Simulation summary

1. F in place of one Ni atom 1.6 Å below the Ni/Si-terminated NiSi(010) surface, axes b < a < c, F relaxes off the site: RPBE on rescaled rev-vdW-DF2 geometries (remark: the same calculation in rev-vdW-DF2 missed its lab check on pure metals; metastable, as the impurity lies over 1 eV lower away from the site) substitution energy (F taken from gaseous HF minus ½ H2, Ni returned to ferromagnetic solid Ni) 3.70 eV, segregation energy (from the like site 5.0 Å deep, negative if this site is favored) 0.07 eV
2. methyl-functionalized amorphous SiO2 (model of SiOCH) with 2.8 Si-CH3/nm² and 1.4 OH/nm², reaction O-H* + RuCp2 → O-Ru(C5H5)* + CpH (RuCp2 = bis(cyclopentadienyl)ruthenium) at a full inhibitor layer of bis(dimethylamino)dimethylsilane (bound by SiMe2(NMe2)2 + H* → SiC4H12N* + C2H7N; 0.7 per nm²), in-plane cell area 1.45 nm², pressure of the gas 10 Pa: transition-state theory on r2SCAN+rVV10 (remark: not checked against measurements; one patch of a glass that a learned potential made; the slab may have a lower form; with estimated vibrations) Arrhenius activation energy of the reaction from the adsorbed state (250 °C) 2.38 eV, log10 of the prefactor of the reaction from the adsorbed state in s⁻¹ (250 °C) 12.0, log10 of the rate constant of the reaction from the adsorbed state in s⁻¹ (250 °C) -10.9, log10 of the reverse rate constant in s⁻¹ (250 °C) 6.8, Arrhenius activation energy of desorption of the gaseous product (250 °C) 1.44 eV, log10 of the prefactor of desorption of the gaseous product in s⁻¹ (250 °C) 18.6
3. clean Ge(001) 2×1, neutral As atom on Ge's site, 1.28 nm² supercell: r2SCAN+rVV10 (remark: this method missed its lab check) segregation energy from the ninth atomic layer to the sixth atomic layer (negative if favourable) -0.17 eV
4. β-Si3N4(0001) with 6.0 × 10¹⁴ F/cm² and 6.0 × 10¹⁴ NH/cm², after taking up 0.7 × 10¹⁴ HF/cm², 1.50 nm² supercell: RPBE//r2SCAN+rVV10 shift of the vacuum level from the unmodified surface (against the potential deep in the slab) 0.09 eV
5. WF6* + Si* → WF5* + SiF* step on the (110) surface of W: harmonic transition-state theory on rev-vdW-DF2 (remark: this method missed its lab check on barriers) log10 of the backward rate constant in s⁻¹ (300 °C, per site at unit coverages) -12.2
6. unsupported ultrathin film of alpha-phase Al2O3 (corundum, R-3c) consisting of 12 cation layers parallel to (10-10), 4.8 × 4.8 × 13.0 Å cell setting, +2% equibiaxial strain, adsorbate-free: LDA on r2SCAN+rVV10 geometries (remark: not checked against measurements) surface energy (mean of both faces, relative to the equally strained crystal) 2.47 J/m2, energy relative to the bulk α (corundum, R-3c) phase without strain 446.7 meV per cation, energy of the equally strained crystal that it was cut from relative to the bulk α (corundum, R-3c) phase without strain 35.0 meV per cation, magnitude of the difference between its faces' vacuum levels 0.00 eV
7. amorphous InGaZnO4 with 6.9 OH per nm², intact adsorbed SiMe3(NMe2), coverage 0.86 per nm²: r2SCAN on r2SCAN+rVV10 geometries (remark: one small patch, and a learned potential made the glass; the surface is metastable, as it has a lower form) shift of the vacuum level by the adsorbate (relative to the adsorbate-free surface) -0.32 eV
8. cubic Rh (Fm-3m, #225), freestanding 0.67-nm-thick (110)-oriented thin film, 5 monolayers: RPBE on rescaled r2SCAN geometries (remark: functionals differ widely on its moments) largest atomic magnetic moment 0.20 μB, lowest atomic magnetic moment (negative if opposed to the largest) 0.02 μB, net sum of the atomic magnetic moments (per 5-atom cell) 0.74 μB
9. Ir(hfac)(CO)2 adsorbed on Ir(211), hfac: hexafluoroacetylacetonate: detailed balance with unit sticking on rev-vdW-DF2 (remark: this method missed its lab check on binding energies; some starts fell apart, so it may be short-lived) log10 of the desorption rate constant in s⁻¹ (200 °C) -26.5, log10 of the desorption rate constant in s⁻¹ (300 °C) -18.7, log10 of the desorption rate constant in s⁻¹ (400 °C) -13.3
10. Cu2O(100) with a bridging OH density of 5.6 nm⁻², as a model of the native oxide on Cu, reaction HfCl4 → HfCl3* + Cl* at a full inhibitor layer of (dimethylamino)trimethylsilane (bound by SiMe3(NMe2) + H* → SiC3H9* + C2H7N; 2.8 per nm²), less one molecule per cell,, surface cell area 1.43 nm²: r2SCAN+rVV10 (remark: not checked against measurements) reaction energy (from the separated reactants to the adsorbed products) -1.93 eV
11. clean Si(001) 2×1, reaction Si3H8(g) → SiH(SiH3)2* + H* (dissociative adsorption) at neighbouring atoms of two dimers in one row (bare Si and bare Si), 2.36 nm² supercell: r2SCAN+rVV10 zero-point correction to the activation barrier (from the adsorbed state) -0.06 eV, zero-point correction to the transition-state energy (relative to the separated reactants) -0.04 eV, zero-point correction to the adsorption energy before reaction 0.02 eV
12. wurtzite-type AlN, (0001)-oriented film, ε = +1% (biaxial), monodomain: LDA (remark: not checked against measurements) piezoelectric constant e33 1.84 C/m², piezoelectric constant e31 -0.61 C/m², piezoelectric constant e15 -0.30 C/m², piezoelectric constant e31,f of a clamped film -1.22 C/m²
13. reaction Ir(cyclo[CH2CH2CHCHCH2CHCHCH])(EtCp)* → Ir(EtCp)* + cyclo[CH2CH2CHCHCH2CHCHCH]* on Al/Ir-terminated IrAl(110): rev-vdW-DF2 (remark: this method missed its lab check) activation barrier from the adsorbed reactant 0.83 eV
14. bare Ru(0001) slab, C atom (in C8H20N2Si; bonded to 2 H, N and C; one of 4 alike) of reacted SiH2(NEt2)2 (split into C8H20N2Si (on Ru) and 2 × H (on Ru)), coverage = 0.63/nm2: r2SCAN on r2SCAN+rVV10 geometries (remark: other products may be lower) Bader charge of C (ground state) 0.38 e, Bader charge of C (with the core hole, counting its charge) -0.73 e, adsorbate's gain of Bader electrons with the core hole (which overstates the charge transfer) 0.51, range of the initial-state C 1s shifts over the like atoms (highest less lowest) 0.22 eV
15. 180° wall between polar domains on the (11-20) plane of wurtzite Zn0.583Mg0.417O, armchair polarity-inversion boundary, single sample of random alloy occupancy over 240 sites: HSE06 on r2SCAN+rVV10 geometries (remark: not checked against measurements) wall energy 150 mJ/m², mean barrier for the wall to move one step, held flat 129 mJ/m²
16. Sc substituting for Al at the Σ11 (113)[1-10] symmetric tilt grain boundary in L12 Al3Sc, substituting for Al 2.6 Å from the boundary plane, one antisite atom per 1.11 nm²: r2SCAN (remark: not checked against measurements) segregation energy from a substitutional site in bulk Al3Sc (negative if bound) -0.39 eV
17. reaction cyclo[CCHCHCHCH]* → cyclo[CCCHCHCH]* + H* on Si-terminated C49-TiSi2(021) (axes a < c < b): harmonic transition-state theory on optB88-vdW//rev-vdW-DF2 (remark: the same calculation in rev-vdW-DF2 missed its lab check on barriers) log10 of the forward rate constant in s⁻¹ (200 °C) 11.3, log10 of the forward rate constant in s⁻¹ (300 °C) 11.6, log10 of the forward rate constant in s⁻¹ (400 °C) 11.8, log10 of the backward rate constant in s⁻¹ (300 °C, per site at unit coverages) 7.9
18. monoclinic HfO2 (P21/c), Fe on Hf's site, net spin 4 μB at charge 0 and 5 μB at charge -1: DD-r2SCAN (remark: the spin is unsure; such values missed their lab check) effective phonon energy (charge 0, along the 0/-1 configuration coordinate) 30 meV, relaxation energy (charge -1, from the geometry of charge 0) 1.14 eV, Huang Rhys factor (charge -1, from the geometry of charge 0) 30, effective phonon energy (charge -1, along the 0/-1 configuration coordinate) 32 meV, emission width at 0 K (electron capture at charge 0) 0.57 eV
19. the aqueous cleavage of the Ge-Si bond of Ge(SiH3)(OH)2-SiH3 (a cluster model of SiGe) by NH3, 3 further explicit waters, etchant at 1 mol/L, direct path with no adduct: ωB97M-V/C-PCM//B3LYP-D4 (remark: this method missed its lab check) Gibbs energy of the reactant complex relative to the separated reactants (25 °C) 15.1 kJ/mol, Gibbs energy of the intermediate relative to the separated reactants (with the bond broken and a new group on the center, 25 °C) 140.0 kJ/mol, Gibbs energy of the second transition state relative to the separated reactants (H transfer, 25 °C) 141.5 kJ/mol, Gibbs energy of the product complex relative to the separated reactants (25 °C) 18.3 kJ/mol
20. Hf0.5Zr0.5O2 (orthorhombic, (100) orientation) on Al2O3 (amorphous), O atom (bonded to 1 H at 0.98 Å, 2 Al at 1.86 to 1.97 Å and 1 Zr at 2.69 Å; bonded to the added H; 1.2 Å into the amorphous Al2O3 from the interface) at interstitial H (charge +1; 1.5 Å into the amorphous Al2O3 from the interface) in a stack: HSE06 ΔSCF (remark: atoms' shifts narrowly missed their lab check; one small model of the interface; the alloy is an ordered stand-in) core-level O 1s binding-energy shift (relative to the same atom without the defect) 2.67 eV
21. Mo(110) (clean surface), H2 adsorbed on a full inhibitor layer of aniline (bound by aniline → C6H6N* + ½ H2; 2.6 per nm²), surface cell area 1.54 nm²: transition-state theory on r2SCAN+rVV10 (remark: this method missed its lab check on layers' densities and losses) log10 of the prefactor of molecular desorption in s⁻¹ (250 °C) 12.3, log10 of the rate constant of molecular desorption in s⁻¹ (150 °C) 12.6, log10 of the rate constant of molecular desorption in s⁻¹ (250 °C) 12.6, log10 of the rate constant of molecular desorption in s⁻¹ (350 °C) 12.5, log10 of the rate constant of molecular desorption in s⁻¹ (450 °C) 12.4
22. SiMe3Cl adsorbed on fluorinated β-Ga2O3(010), with 2.9 terminal F and 8.7 bridging F per nm², coverage 0.73 per nm², reacted: split into SiC3H9 (on F) and Cl (on Ga), 1 Si-Cl bond opened: ωB97M-V//r2SCAN+rVV10 (remark: not checked against measurements; the surface is metastable, as it has a lower form; other products may be lower) reactive adsorption energy from the gas (negative if exothermic) -1.92 eV
23. Ta at the Mo(110)/TaN(0001) coincidence interface with N-terminated WC-type TaN, one impurity atom per 1.05 nm², near-coincidence match of 15:14 surface cells, in-plane rotation 0.4°, misfit accommodated by straining TaN 1.4% and -0.7%: r2SCAN (remark: not checked against measurements; an idealized interface, with no sites tried inside the TaN; the fracture surfaces are metastable) free-surface segregation energy from a substitutional site in bulk Mo (negative if bound) (solute on the TaN fracture surface) -1.89 eV
24. cubic Al (Fm-3m, #225), (111) cleavage with Te replacing Al atoms at the fracture plane, Γ_Te = 3.63 nm⁻² (1 per 4 primitive 2D cells), cell charge q = 0, cleaved between atomic planes spaced by 2.30 Å: RPBE on rescaled r2SCAN geometries (remark: the same calculation in r2SCAN missed its lab check; the guests' form in the crystal is probably only metastable) change in the relaxed work of separation per Te atom (its segregation energy from the crystal to the new surface, negative if it embrittles) -2.21 eV, relative change in the relaxed work of separation (from the pure crystal's) -81.9 %
25. wurtzite InN (P63mc), Sb on In's site, charge +2, no free-carrier scattering, 1e20 defects/cm³, averaged over directions: HSE06 (partly with r2SCAN force constants) + T-matrix and Boltzmann transport (remark: the same calculation in r2SCAN missed its lab check on dopants that give free carriers; the defect's scattering is probably a little low) reduction of the lattice thermal conductivity at 300 K 35 %, added thermal resistivity at 300 K 4.0 m K/kW
26. NO* on N/Ti-terminated TiN(100), supercell area of 1.07 nm²: r2SCAN+rVV10//rev-vdW-DF2 (remark: not checked against measurements) mean adsorption energy per adsorbate (negative if bound) (0.9 per nm²) -2.07 eV, mean adsorption energy per adsorbate (negative if bound) (3.7 per nm²) -1.63 eV, mean adsorption energy per adsorbate (negative if bound) (7.5 per nm²) -1.61 eV, mean adsorption energy per adsorbate (negative if bound) (9.3 per nm²) -1.59 eV, mean adsorption energy per adsorbate (negative if bound) (11.2 per nm²) -1.60 eV, mean adsorption energy per adsorbate (negative if bound) (15.8 per nm²) -1.34 eV
27. reactant complex of the gas-phase ligand exchange TiCpCl3 + Al(CH3)3 → Ti(CH3)CpCl2 + Al(CH3)2Cl, total electron spin 0: ωB97X-D3(BJ) Al-Cl distance (bond that the reaction forms) 2.57 Å, Al-Cl Mayer bond order (bond that the reaction forms) 0.30
28. amorphous ternary oxide containing indium and zinc in a mole ratio of 1 to 3, O atom (neighbours Zn at 1.91 Å (which has 3 O), Zn at 2.01 Å (4 O), Zn at 2.08 Å (4 O), Zn at 2.11 Å (4 O), Zn at 2.47 Å (5 O)), quenched structure 3, no defects: HSE06 ΔSCF on r2SCAN geometries (remark: not checked against measurements; a learned potential made the glass) core-level O 1s binding-energy shift (relative to its element's mean in the defect-free film) 0.01 eV
29. polar orthorhombic (Pca21) HfO2 with V on 6.25% of the cation sites and N on 3.12% of the anion sites, stress-free, one quasi-random Hf30V2O62N2 cell, uniform polarization reversal through the tetragonal structure: r2SCAN (remark: not checked against measurements) switching barrier 72.9 meV per formula unit, energy of the reversed state relative to the start, with the dopants left in place 9.8 meV per formula unit, spontaneous polarization (half the charge switched along c) 47.4 μC/cm²
30. orthorhombic IrSiTa (Pnma, #62), crystal structure from r2SCAN, cell edges b, a, c in order of increasing length: HSE06 ballistic conductance per area (across the (001) plane) 0.128 ×10¹⁵ S/m², ballistic conductance per area (across the (100) plane) 0.137 ×10¹⁵ S/m², ballistic conductance per area (across the (010) plane) 0.179 ×10¹⁵ S/m², ballistic conductance per area (across the (110) plane) 0.167 ×10¹⁵ S/m², ballistic conductance per area (across the (101) plane) 0.138 ×10¹⁵ S/m², ballistic conductance per area (across the (011) plane) 0.171 ×10¹⁵ S/m²
31. gaseous OsF, name: osmium monofluoride: ωB97M-V//ωB97X-D3(BJ) (remark: not checked against measurements; includes a large, rough spin-orbit shift) vertical ionization energy 8.93 eV, adiabatic ionization energy 8.92 eV, vertical electron affinity 1.34 eV, adiabatic electron affinity 1.60 eV
32. amorphous 2:1:2 indium-gallium-zinc oxide, O atom (bonded to 2 In and 1 Zn; to 2 In and 2 Zn without the defect; 2.97 Å from the defect) at interstitial H (charge -1; as a hydroxyl; nearest metals Zn at 2.5 Å, In at 2.7 Å, Ga at 2.7 Å, Ga at 2.9 Å and Ga at 3.0 Å): LAK on r2SCAN geometries (remark: such values missed their lab check; a learned potential made the glass; it may ionize in a larger cell; metals trap two of the electrons, and in HSE06 such forms are almost never as stable as charge +1; includes a lasting rearrangement of the glass) quadrupole coupling C_Q of ¹⁷O 3.76 MHz